According to WC, tetragonal ordered AlSb₀.₅P₀.₅ (space group P-4m2, tetragonal) has a formation energy referenced to the F-43m phases of AlP and AlSb of 67.79 meV atom⁻¹.

According to DFT-HSE06, cubic ordered AlSb₀.₂₅P₀.₇₅ (space group P-43m, cubic) (remark: doubtful: it includes the strain energy of another functional's geometry) has a formation energy referenced to the F-43m phases of AlP and AlSb of 70.03 meV atom⁻¹.